DFT results

Within ωB97X-D3(BJ), the product complex of the gas-phase protolysis W((CH3)3CN)2(N(CH3)2)2 + HCOOH → W((CH3)3CN)2(N(CH3)2)(HCOO) + HN(CH3)2 (spin-zero state) is found to have a W–N distance (bond broken in the reaction) of 2.31 Å, a Mayer bond order of the W–N bond broken in the reaction of 0.38, a H–O distance (bond broken in the reaction) of 3.79 Å, a Mayer bond order of the H–O bond broken in the reaction of 0.00, a d(W–O) for the bond formed by the reaction of 2.30 Å and a Mayer bond index of the W-O bond that the reaction creates of 0.79.